Calculated properties

G0W0@ωB97X-D3(BJ)//ωB97X-D3(BJ) predicts that gaseous Zn(OH)(Me-amd) (name: (N,N'-dimethylacetamidinato)(hydroxo)zinc) has a BE of occupied level 1 (levels counted from the highest, degeneracies grouped) of 8.1 eV. G0W0@ωB97X-D3(BJ)//ωB97X-D3(BJ) gives gaseous SiCl2(OH) (name: dichloro(hydroxo)silicon) (remark: not checked against measurements) a BE of occupied level 1 (levels counted from the highest, degeneracies grouped) of 9.2 eV, a BE of occupied level 2 (levels counted from the highest, degeneracies grouped) of 12.2 eV, a BE of occupied level 3 (levels counted from the highest, degeneracies grouped) of 12.4 eV, a BE of occupied level 4 (levels counted from the highest, degeneracies grouped) of 12.6 eV, a BE of occupied level 5 (levels counted from the highest, degeneracies grouped) of 13.0 eV and a BE of occupied level 6 (levels counted from the highest, degeneracies grouped) of 13.7 eV. G0W0@ωB97X-D3(BJ)//ωB97X-D3(BJ) gives gaseous Co(CO)(NO)(PF3) (name: carbonyl(nitrosyl)(trifluorophosphine)cobalt) (remark: not checked against measurements; spin-contaminated) a BE of occupied level 1 (levels counted from the highest, degeneracies grouped) of 8.3 eV, a BE of occupied level 2 (levels counted from the highest, degeneracies grouped) of 8.6 eV, a BE of occupied level 3 (levels counted from the highest, degeneracies grouped) of 9.0 eV, a BE of occupied level 4 (levels counted from the highest, degeneracies grouped) of 9.1 eV, a BE of occupied level 5 (levels counted from the highest, degeneracies grouped) of 9.4 eV and a BE of occupied level 6 (levels counted from the highest, degeneracies grouped) of 9.7 eV. G0W0@ωB97X-D3(BJ)//ωB97X-D3(BJ) predicts that gaseous AlH(OH)2 (name: hydridodihydroxoaluminium) has a BE of occupied level 1 (levels counted from the highest, degeneracies grouped) of 12.0 eV. G0W0@ωB97X-D3(BJ)//ωB97X-D3(BJ) predicts that gaseous HfCp(NMe2) (name: (cyclopentadienyl)(dimethylamido)hafnium) (remark: not checked against measurements; spin-contaminated) has a BE of occupied level 1 (levels counted from the highest, degeneracies grouped) of 5.9 eV, a BE of occupied level 2 (levels counted from the highest, degeneracies grouped) of 8.1 eV, a BE of occupied level 3 (levels counted from the highest, degeneracies grouped) of 9.2 eV, a BE of occupied level 4 (levels counted from the highest, degeneracies grouped) of 10.9 eV, a BE of occupied level 5 (levels counted from the highest, degeneracies grouped) of 12.8 eV and a BE of occupied level 6 (levels counted from the highest, degeneracies grouped) of 13.2 eV. G0W0@ωB97X-D3(BJ)//ωB97X-D3(BJ) gives gaseous SnF2Cl2 (name: dichlorodifluorotin) a BE of occupied level 1 (levels counted from the highest, degeneracies grouped) of 13.1 eV. G0W0@ωB97X-D3(BJ)//ωB97X-D3(BJ) gives gaseous MoO2Cl2(NHMe2) (name: dichloro(dimethylamine)dioxomolybdenum) (remark: not checked against measurements) a BE of occupied level 1 (levels counted from the highest, degeneracies grouped) of 10.8 eV, a BE of occupied level 2 (levels counted from the highest, degeneracies grouped) of 11.1 eV, a BE of occupied level 3 (levels counted from the highest, degeneracies grouped) of 11.6 eV, a BE of occupied level 4 (levels counted from the highest, degeneracies grouped) of 11.8 eV, a BE of occupied level 5 (levels counted from the highest, degeneracies grouped) of 11.9 eV and a BE of occupied level 6 (levels counted from the highest, degeneracies grouped) of 12.3 eV. G0W0@ωB97X-D3(BJ)//ωB97X-D3(BJ) predicts that gaseous SbF3 (name: antimony trifluoride) has a BE of occupied level 1 (levels counted from the highest, degeneracies grouped) of 12.5 eV. G0W0@ωB97X-D3(BJ)//ωB97X-D3(BJ) predicts that gaseous LuH (name: lutetium monohydride) (remark: not checked against measurements) has a BE of occupied level 1 (levels counted from the highest, degeneracies grouped) of 6.6 eV, a BE of occupied level 2 (levels counted from the highest, degeneracies grouped) of 10.2 eV, a BE of occupied level 3 (levels counted from the highest, degeneracies grouped) of 17.1 eV, a BE of occupied level 4 (levels counted from the highest, degeneracies grouped) of 17.4 eV and a BE of occupied level 5 (levels counted from the highest, degeneracies grouped) of 37.1 eV. G0W0@ωB97X-D3(BJ)//ωB97X-D3(BJ) gives gaseous InH(OH2) (name: aquahydridoindium) a BE of occupied level 1 (levels counted from the highest, degeneracies grouped) of 7.6 eV. G0W0@ωB97X-D3(BJ)//ωB97X-D3(BJ) gives gaseous TiCl4(NH3) (name: amminetetrachlorotitanium) (remark: not checked against measurements) a BE of occupied level 1 (levels counted from the highest, degeneracies grouped) of 11.1 eV, a BE of occupied level 2 (levels counted from the highest, degeneracies grouped) of 11.3 eV, a BE of occupied level 3 (levels counted from the highest, degeneracies grouped) of 11.5 eV, a BE of occupied level 4 (levels counted from the highest, degeneracies grouped) of 12.3 eV, a BE of occupied level 5 (levels counted from the highest, degeneracies grouped) of 12.6 eV and a BE of occupied level 6 (levels counted from the highest, degeneracies grouped) of 12.9 eV. G0W0@ωB97X-D3(BJ)//ωB97X-D3(BJ) predicts that gaseous Ru(allyl)Cl(CO)3 (name: (allyl)tricarbonylchlororuthenium) (remark: not checked against measurements) has a BE of occupied level 1 (levels counted from the highest, degeneracies grouped) of 9.4 eV, a BE of occupied level 2 (levels counted from the highest, degeneracies grouped) of 9.8 eV, a BE of occupied level 3 (levels counted from the highest, degeneracies grouped) of 9.9 eV, a BE of occupied level 4 (levels counted from the highest, degeneracies grouped) of 10.5 eV, a BE of occupied level 5 (levels counted from the highest, degeneracies grouped) of 10.8 eV and a BE of occupied level 6 (levels counted from the highest, degeneracies grouped) of 11.1 eV. G0W0@ωB97X-D3(BJ)//ωB97X-D3(BJ) gives gaseous CFCl2Br (name: bromodichlorofluoromethane) a BE of occupied level 1 (levels counted from the highest, degeneracies grouped) of 11.3 eV, a BE of occupied level 2 (levels counted from the highest, degeneracies grouped) of 12.2 eV, a BE of occupied level 3 (levels counted from the highest, degeneracies grouped) of 12.5 eV, a BE of occupied level 4 (levels counted from the highest, degeneracies grouped) of 12.8 eV, a BE of occupied level 5 (levels counted from the highest, degeneracies grouped) of 13.3 eV and a BE of occupied level 6 (levels counted from the highest, degeneracies grouped) of 14.8 eV. G0W0@ωB97X-D3(BJ)//ωB97X-D3(BJ) predicts that gaseous S(NH2)2 (name: diamidosulfur) has a BE of occupied level 1 (levels counted from the highest, degeneracies grouped) of 9.2 eV, a BE of occupied level 2 (levels counted from the highest, degeneracies grouped) of 10.0 eV, a BE of occupied level 3 (levels counted from the highest, degeneracies grouped) of 11.0 eV, a BE of occupied level 4 (levels counted from the highest, degeneracies grouped) of 13.3 eV, a BE of occupied level 5 (levels counted from the highest, degeneracies grouped) of 16.6 eV and a BE of occupied level 6 (levels counted from the highest, degeneracies grouped) of 17.1 eV. G0W0@ωB97X-D3(BJ)//ωB97X-D3(BJ) predicts that gaseous IrF3Cl (name: chlorotrifluoroiridium) (remark: not checked against measurements) has a BE of occupied level 1 (levels counted from the highest, degeneracies grouped) of 11.9 eV, a BE of occupied level 2 (levels counted from the highest, degeneracies grouped) of 12.1 eV, a BE of occupied level 3 (levels counted from the highest, degeneracies grouped) of 12.2 eV, a BE of occupied level 4 (levels counted from the highest, degeneracies grouped) of 12.7 eV, a BE of occupied level 5 (levels counted from the highest, degeneracies grouped) of 12.8 eV and a BE of occupied level 6 (levels counted from the highest, degeneracies grouped) of 13.0 eV. G0W0@ωB97X-D3(BJ)//ωB97X-D3(BJ) predicts that gaseous Ga(CH2Ph)Cl2 (name: (benzyl)dichlorogallium) has a BE of occupied level 1 (levels counted from the highest, degeneracies grouped) of 8.9 eV. G0W0@ωB97X-D3(BJ)//ωB97X-D3(BJ) predicts that gaseous BH2(NCO) (name: (isocyanato)borane) has a BE of occupied level 1 (levels counted from the highest, degeneracies grouped) of 11.3 eV, a BE of occupied level 2 (levels counted from the highest, degeneracies grouped) of 12.3 eV, a BE of occupied level 3 (levels counted from the highest, degeneracies grouped) of 14.1 eV, a BE of occupied level 4 (levels counted from the highest, degeneracies grouped) of 15.8 eV, a BE of occupied level 5 (levels counted from the highest, degeneracies grouped) of 16.6 eV and a BE of occupied level 6 (levels counted from the highest, degeneracies grouped) of 17.9 eV. G0W0@ωB97X-D3(BJ)//ωB97X-D3(BJ) predicts that gaseous RhCp(PF3) (name: (cyclopentadienyl)(trifluorophosphine)rhodium) (remark: not checked against measurements; a ground state's spin is unsure) has a BE of occupied level 1 (levels counted from the highest, degeneracies grouped) of 7.0 eV, a BE of occupied level 2 (levels counted from the highest, degeneracies grouped) of 8.0 eV, a BE of occupied level 3 (levels counted from the highest, degeneracies grouped) of 8.7 eV, a BE of occupied level 4 (levels counted from the highest, degeneracies grouped) of 9.5 eV, a BE of occupied level 5 (levels counted from the highest, degeneracies grouped) of 10.2 eV and a BE of occupied level 6 (levels counted from the highest, degeneracies grouped) of 10.3 eV. G0W0@ωB97X-D3(BJ)//ωB97X-D3(BJ) gives gaseous InBr (name: indium monobromide) a BE of occupied level 1 (levels counted from the highest, degeneracies grouped) of 9.2 eV. G0W0@ωB97X-D3(BJ)//ωB97X-D3(BJ) predicts that gaseous GaCp3 (name: tris(cyclopentadienyl)gallium) has a BE of occupied level 1 (levels counted from the highest, degeneracies grouped) of 8.2 eV. G0W0@ωB97X-D3(BJ)//ωB97X-D3(BJ) predicts that gaseous SeH(NMe2) (name: (dimethylamido)hydridoselenium) has a BE of occupied level 1 (levels counted from the highest, degeneracies grouped) of 9.0 eV, a BE of occupied level 2 (levels counted from the highest, degeneracies grouped) of 9.3 eV, a BE of occupied level 3 (levels counted from the highest, degeneracies grouped) of 11.8 eV, a BE of occupied level 4 (levels counted from the highest, degeneracies grouped) of 13.4 eV, a BE of occupied level 5 (levels counted from the highest, degeneracies grouped) of 13.7 eV and a BE of occupied level 6 (levels counted from the highest, degeneracies grouped) of 14.2 eV. G0W0@ωB97X-D3(BJ)//ωB97X-D3(BJ) gives gaseous W(OMe)2 (name: dimethoxotungsten) (remark: not checked against measurements; a ground state's spin is unsure) a BE of occupied level 1 (levels counted from the highest, degeneracies grouped) of 6.2 eV, a BE of occupied level 2 (levels counted from the highest, degeneracies grouped) of 7.6 eV, a BE of occupied level 3 (levels counted from the highest, degeneracies grouped) of 7.8 eV, a BE of occupied level 4 (levels counted from the highest, degeneracies grouped) of 11.2 eV, a BE of occupied level 5 (levels counted from the highest, degeneracies grouped) of 12.2 eV and a BE of occupied level 6 (levels counted from the highest, degeneracies grouped) of 15.2 eV. G0W0@ωB97X-D3(BJ)//ωB97X-D3(BJ) gives gaseous Ti(SiH3)Cl3 (name: trichloro(silyl)titanium) (remark: not checked against measurements) a BE of occupied level 1 (levels counted from the highest, degeneracies grouped) of 9.8 eV, a BE of occupied level 2 (levels counted from the highest, degeneracies grouped) of 11.9 eV, a BE of occupied level 3 (levels counted from the highest, degeneracies grouped) of 12.3 eV, a BE of occupied level 4 (levels counted from the highest, degeneracies grouped) of 12.7 eV, a BE of occupied level 5 (levels counted from the highest, degeneracies grouped) of 13.1 eV and a BE of occupied level 6 (levels counted from the highest, degeneracies grouped) of 13.3 eV. G0W0@ωB97X-D3(BJ)//ωB97X-D3(BJ) predicts that gaseous Hf(vinyl)(NMe2)3 (name: tris(dimethylamido)(vinyl)hafnium) (remark: not checked against measurements) has a BE of occupied level 1 (levels counted from the highest, degeneracies grouped) of 8.2 eV, a BE of occupied level 2 (levels counted from the highest, degeneracies grouped) of 8.4 eV, a BE of occupied level 3 (levels counted from the highest, degeneracies grouped) of 9.3 eV, a BE of occupied level 4 (levels counted from the highest, degeneracies grouped) of 9.5 eV, a BE of occupied level 5 (levels counted from the highest, degeneracies grouped) of 11.1 eV and a BE of occupied level 6 (levels counted from the highest, degeneracies grouped) of 13.0 eV.